Computed values

Task: estimate the LAK + Boltzmann transport with a constant mean free path result for SrMgIn3 (space group I-4m2) (after r2SCAN structural relaxation) (remark: the same calculation in r2SCAN missed its lab check; so anisotropic that a polycrystal's value can lie far from the mean).
Answer: single-band carrier concentration at 295 K from the absolute value of the mean R_H 5.50 ×10²² cm⁻³ and 295 K Hall mobility per nm of MFP 0.444 cm²/(V s)

Q: What does B3LYP-D4/C-PCM with 12 explicit outer waters give for aqueous [MoF2(OH)2(H2O)2]⁻ (octahedral, quartet)?
A: The mean length of the Mo–F bonds is 2.080 angstrom, the average Mo–OH bond length is 2.090 angstrom, the d_avg(Mo–OH₂) is 2.204 angstrom, the number of solute–outer water hydrogen bonds with the solute as donor is 6 and the hydrogen-bond number N_HB (donor: outer waters, acceptor: solute) is 8.

Task: estimate the r²SCAN+SOC result for La2Ni3 (space group Cmce) (r²SCAN geometry, a < c < b setting).
Answer: ballistic conductance per unit area across the (111) plane 0.455 ×10¹⁵ S/m²

Task: estimate the optB88-vdW//r²SCAN+rVV10 result for MoO2Cl2 adsorbed on a full inhibitor layer of trichloro(propyl)silane (bound by Si(nPr)Cl3 → SiC3H7Cl2* + Cl*; 1.7 per nm²), less one molecule per cell, on bare (100) face of TiN (1.78 nm² periodic slab model) (remark: not checked against measurements; its electronic state is in doubt).
Answer: molecular adsorption energy (negative if bound) -3.91 eV

Task: estimate the DFT (r2SCAN) result for an additional tantalum atom in the amorphous Ta4N matrix (seeded in the largest open-volume sites and relaxed, site-averaged) (remark: a learned potential made the glass).
Answer: Q_B(Ta) at the TS of the lowest-E_a hop 0.32 e, atomic volume of Ta from Bader analysis, saddle point of the easiest hop 17.8 Å^3, Ta magnetic moment at the saddle point of the easiest hop 0.0 Bohr magnetons and distance from Ta to its nearest atom at the easiest hop's saddle 2.24 angstrom

Q: What does PBEsol on HSE06 geometries give for an indium vacancy defect neighboring magnesium incorporated on the indium sublattice in bixbyite In2O3 (charge 0, spin 1, on the In site with 6 O at a mean 2.18 Å and the In site with 6 O at a mean 2.19 Å, about C1 symmetry, nucleus: In with 5 O at 2.09 to 2.16 Å, 3.71 Å from the atom with the most spin) (remark: the isotropic part lacks core polarization)?
A: The isotropic hyperfine coupling constant a_iso for ¹¹⁵In is -5.39 MHz and the axial hyperfine parameter b for indium-115 (with A∥ = a + 2b) is 0.94 MHz.

Q: What does RPBE//r²SCAN+rVV10 give for the reaction Ga* + 3 F* + 2 Hhfac(g) → Ga vacancy + GaF(hfac)2(g) + 2 HF(g) at a top Ga atom (originally bonded to 5 F) on amorphous-state GaF3 (in-plane supercell area: 1.39 nm2) (remark: r2SCAN+rVV10 missed its lab check on which materials etch; one site of one small amorphous model)?
A: The net reaction energy per atom removed is 1.30 eV.

Q: What does CCSD(T)//ωB97X-D3(BJ) give for gaseous SiMe3 (name: trimethylsilyl radical)?
A: The EA_ad is 0.91 eV.

Task: estimate the DFT (PBEsol) result for the band of the symmetric N-H stretch of NH2 bonded to Si (one mode per cell) at the reacting site after the step N-H* + SiMe3(NMe2) → N-SiMe3* + HNMe2 on (NH2 + H)/Si(100)-(2×1) with one pair on every dimer and all pairs oriented alike along the row (slab model with a cell area of 1.2 nm²) (remark: not checked against measurements; the product may have lower forms; rough, from few k-points).
Answer: in-plane IR intensity per cell (x + y) 22 km/mol

Q: What does BEEF-vdW on rescaled rev-vdW-DF2 geometries give for subsurface interstitial B under the Rh(111) surface (1.8 B atoms/nm², most stable site 2.15 to 4.3 Å deep) (remark: the same calculation in rev-vdW-DF2 missed its lab check on pure metals)?
A: The boron absorption energy (gas reference: BH3 minus 3/2 H2, negative for exothermic uptake) is -1.11 eV and the relative energy vs. surface B is -0.09 eV.

Q: What does r²SCAN+rVV10//rev-vdW-DF2 give for the reaction Co(acac)2* → Co(acac)* + acac* on Si-terminated CoSi2(111) (acac: acetylacetonate) (remark: the same calculation in rev-vdW-DF2 missed its lab check; may be bound too weakly, as this method favours another spin; DFT didn't follow the whole path)?
A: The energy barrier for the surface reaction from the adsorbed initial state is 0.54 eV and the transition-state energy relative to the gas-phase reactant is -1.63 eV.

Q: What does hybrid DFT (HSE06) give for Y on Sb's site in orthorhombic Sb2Se3 (space group Pnma) (on the 4c site with 6 Se neighbours at a mean 2.95 Å, with the pure elements as reservoirs) (remark: a hybrid suits this metal reservoir poorly; not checked against measurements)?
A: The defect formation energy E^f for a mid-gap Fermi level is -4.46 eV, the stable charge state q at midgap E_F is 0.00 e, the defect formation energy ΔH_D,q (q = +2, E_F = E_V) is -5.10 eV, the defect formation energy ΔH_D,q (q = 0, E_F = E_V) is -4.46 eV and the defect formation energy ΔH_D,q (q = -2, E_F = E_V) is -1.75 eV.

Q: What does rev-vdW-DF2//r²SCAN+rVV10 give for the reaction Hf(OtBu)4 → Hf(OtBu)3* + OtBu* (Hf(OtBu)4 = tetrakis(tert-butoxo)hafnium) at a full inhibitor layer of ethanol (bound by EtOH → C2H5O* + ½ H2; 5.7 per nm²), less one molecule per cell, on bare Ru(0001) (1.57 nm² cell) (remark: not checked against measurements; from a constrained structure, not a true saddle; the inhibitors move aside, over an unknown barrier)?
A: The TS energy relative to separated reactants is 2.92 eV, the activation barrier from the adsorbed state is 3.67 eV and the ΔE_TS, inhibited minus uninhibited surface, each at its best site is 4.58 eV.

Task: estimate the DFT (r2SCAN) result for wurtzite ZnO with Be on 25% of the cation sites ((0001) film at -2% biaxial strain, one quasi-random Zn36Be12O48 cell) (remark: not checked against measurements; linear only in small strains).
Answer: v_L along c at constant D 7.06 km s⁻¹

Task: estimate the hybrid DFT (HSE06) result for arsenic incorporated on the zinc sublattice in ZnO (charge +2, spin 1/2, about C3v symmetry, nucleus: Zn with 4 O at 1.94 to 2.16 Å, 3.35 Å from the atom with the most spin, mean of 3 alike) (remark: this charge is never the stable one).
Answer: ⁶⁷Zn quadrupolar coupling constant C_Q 28.6 MHz, η_Q 0.12, N↑ − N↓ in the atom's Voronoi cell 0.003 electrons and atomic p spin population ρ_p (PAW sphere) 0.001 electrons

Q: What does DFT (r2SCAN) give for GaN (wurtzite), Sc content 50% of cation sites (zero external stress, single Ga24Sc24N48 SQS cell, concerted ferroelectric switching via layered hexagonal geometry) (remark: the same calculation in r2SCAN+rVV10 missed its lab check; real films switch at far lower fields)?
A: The E_c,int from the path's maximum slope, forward direction is 9.3 MV/cm and the intrinsic coercive field for backward switching, from the steepest slope of the energy path is 9.0 MV/cm.

Q: What does HSE06 at r²SCAN's lattice give for titanium incorporated on the silicon sublattice neighboring phosphorus incorporated on the silicon sublattice in β-Si3N4 (space group P63/m) (charge state +1, C1 symmetry)?
A: The average distance between the defect P atom and 4 neighboring N atoms is 1.648 angstrom.

Q: What does r²SCAN+rVV10 give for rutile TiO2 with 2 Al for Ti and 1 O vacancy in 16 formula units (lowest arrangement found, (110) film at -1% biaxial strain, space group Fmm2) (remark: not checked against measurements; the rutile cell can't hold a distortion that may lower it; for one orientation of the dopants)?
A: The average Al bond length is 1.889 angstrom, the minimum bond length around Al is 1.856 angstrom, the effective number of neighbours coordinating aluminum is 6, the maximum Al displacement from the ideal position is 0.07 angstrom, the average Ti bond length is 1.925 angstrom and the minimum bond length around Ti is 1.745 angstrom.

Q: What does r²SCAN+rVV10 give for tetragonal Hf0.5Zr0.5O2 in P42/nmc with Ca at 3.12% of the cation sites, compensating O vacancies at 1.56% and non-compensating O vacancies at 1.56% of the O sites (unstressed, disorder represented by a single Zr16Hf15CaO62 quasirandom cell)?
A: The volume per cation site is 33.28 Å^3.

Task: estimate the PBEsol ΔSCF on r²SCAN+rVV10 geometries result for a W atom (in C5O5W; bonded to 5 C, and to Al and Ni of the surface) of reacted W(CO)6 (split into C5O5W (on Al and Ni) and CO (on Ni)) on bare NiAl(110) (coverage 1.08 per nm²) (remark: its lab check passed, but had no case like this; its calibration, in a metal, may not carry over; other products may be lower; less sure for a transition metal in a compound).
Answer: W 4f7/2 core-level binding energy relative to E_F (calibrated against one experimental peak) 31.33 eV

Task: estimate the rev-vdW-DF2 result for the Mo(NH2)(HF)F2 adsorbate on the mixed molybdenum/nitrogen termination of beta-Mo2N(001) (remark: some starts fell apart, so it may be short-lived).
Answer: shortest bond from adsorbate Mo to surface Mo 2.32 angstrom, closest F(ads)–Mo(surf) contact 2.05 angstrom, closest N(ads)–Mo(surf) contact 2.14 angstrom, maximum Mo-F bond length within the adsorbate 2.38 angstrom, adsorbate F–H bond length 0.96 angstrom and adsorbate Mo–N bond length 2.08 angstrom

Task: estimate the ωB97X-D3(BJ) result for gaseous AlMe2(nPr) (name: dimethyl(propyl)aluminium).
Answer: Al Hirshfeld charge 0.57 e, Hirshfeld charge per methyl ligand -0.20 e and Hirshfeld charge on the propyl ligand -0.17 e

Q: What does scalar-relativistic Hartree-Fock give for a pair of neutral Ne and Cs atoms in vacuum (lowest electronic state found, relative to the separated-atom limit) (remark: not checked against measurements)?
A: The interatomic potential at 1.2 Å is 43.73 eV, the interatomic potential at 1.3 Å is 30.90 eV, the interatomic potential at 1.4 Å is 22.35 eV, the interatomic potential at 1.5 Å is 16.35 eV, the interatomic potential at 1.6 Å is 11.96 eV and the interatomic potential at 1.8 Å is 6.295 eV.

Task: estimate the r²SCAN with semicore states result for an O atom (bonded to 2 In and 2 Zn at 1.88 to 2.39 Å) in non-crystalline In–Ga–Zn oxide with [In]:[Ga]:[Zn] = 2:1:3 (defect-free, melt-quenched sample 1) (remark: such values missed their lab check; a learned potential made the glass).
Answer: NQCC C_Q for ¹⁷O 3.44 MHz

Q: What does hybrid DFT (HSE06) give for Pca2_1 HfO2:Sn with 3.12% Sn on the cation sublattice and 1.56% uncompensated O vacancies on the O sublattice (fully relaxed (zero stress), one Hf31SnO63 SQS realization, single ferroelectric domain, Voigt axes 1 ∥ long lattice vector and 3 ∥ P counted from fluorite) (remark: not checked against measurements)?
A: The piezoelectric strain constant d33 is -1.3 pm/V, the piezoelectric strain constant d31 is -4.2 pm/V, the piezoelectric strain constant d32 is -1.9 pm/V, the piezoelectric strain constant d15 is -4.2 pm/V, the piezoelectric strain constant d24 is 5.7 pm/V and the d33,f of a substrate-clamped film along the c axis is -2.98 pm/V.

Q: What does ωB97X-D3(BJ) give for gaseous GeMe2F2 (name: difluorodimethylgermane)?
A: The zero-point vibrational energy (ZPVE) is 2.137 eV.

Task: estimate the scalar-relativistic ωB97M-V result for an isolated pair of neutral Br and Te atoms (lowest electronic state found, classical scattering by the repulsive part of the potential, by centre-of-mass energy) (remark: not checked against measurements).
Answer: MTCS at 100 eV 5.24 Å², MTCS at 300 eV 3.25 Å², MTCS at 1000 eV 1.79 Å² and MTCS at 3000 eV 0.934 Å²

Q: What does RPBE ΔSCF on r²SCAN+rVV10 geometries give for a Cl atom (bonded to Si; Cl-Si 2.09 Å) of intact adsorbed Si2Cl6 on pristine C54 TiSi2(001) (adsorption density 0.64 nm⁻²) (remark: its lab check passed, but had no case like this; the thin slab distorts; the surface is metastable, as it has a lower form; partly dissociated, with a bond stretched by over 18%; at best metastable, as a reacted form is lower; a bond of the surface opens)?
A: The Cl 2p3/2 core-level binding energy relative to E_F (calibrated against one experimental peak) is 199.06 eV.

Task: estimate the DFT (PBEsol) result for the Mo adatom on Al/Mo-terminated A15 Mo3Al(211) (bulk-terminated, minimum-surface-energy termination) (remark: the same calculation in r2SCAN missed its lab check on pure metals' adatoms; this ideal face wouldn't be stable in equilibrium).
Answer: barrier height for migration along the [01-1] direction 1.45 eV, E_f + E_m, diffusion ∥ [01-1], stoichiometric, 300 °C 1.96 eV, E_m (⊥ [01-1]) 1.46 eV, diffusion activation energy normal to [01-1], including the defect formation energy, for the stoichiometric crystal at 300 °C 1.97 eV and transition-state energy above the lowest-lying metastable state on the migration path across [01-1] 0.76 eV

Q: What does DFT (r2SCAN) give for an O atom (bonded to 1 Ga and 2 Zn; 3.48 Å from the defect) at an O vacancy (charge +2; the missing O was bonded to 1 In and 3 Zn; nearest metals In at 2.2 Å, Zn at 2.3 Å, Zn at 2.4 Å, Zn at 2.5 Å and Ga at 3.6 Å) in amorphous InGaZnO4 with a low mass density of 5.24 g cm⁻³ (remark: not checked against measurements; a learned potential made the glass; includes a lasting rearrangement of the glass; without the cell's charged background, about 0.2 eV higher per unit of positive charge; with the core hole its sign may differ)?
A: The initial-state O 1s core-level shift (CLS) from the mean O binding energy in the defect-free film is -0.12 eV and the change in the atom's initial-state O 1s binding energy on introducing the defect is -0.17 eV.

Task: estimate the transition-state theory on rev-vdW-DF2//r²SCAN+rVV10 result for H2 adsorbed on a full inhibitor layer of butylphosphonic acid (bound by BuPO3H2 + OH* → PC4H10O3* + H2O; 3.4 per nm²) on a-SiO2 with an OH site density of 4.1 sites/nm² (cell footprint 1.45 nm², gas pressure set to 10 Pa) (remark: r2SCAN+rVV10 missed its lab check on layers' densities and losses; one patch of a glass that a learned potential made; the slab has a lower form).
Answer: log10 θ_eq of the intact molecule at 250 °C, neglecting reactions -7.9

Q: What does ωB97M-V//r²SCAN+rVV10 give for the reaction O-H* + Hf(NEtMe)4 → O-Hf(NEtMe)3* + HNEtMe (Hf(NEtMe)4 = tetrakis(ethylmethylamido)hafnium) at a full inhibitor layer of aniline (bound by aniline + OH* → C6H6N* + H2O; 4.2 per nm²), less one molecule per cell, on a-HfO2 with an OH site density of 6.7 sites/nm² (1.19 nm² periodic slab model) (remark: not checked against measurements; a surface atom is drawn up, over an unknown barrier; an unconfirmed saddle; one patch of a glass that a learned potential made)?
A: The TS energy relative to separated reactants is 0.29 eV and the ΔE_TS, inhibited minus uninhibited surface, each at its best site is 2.54 eV.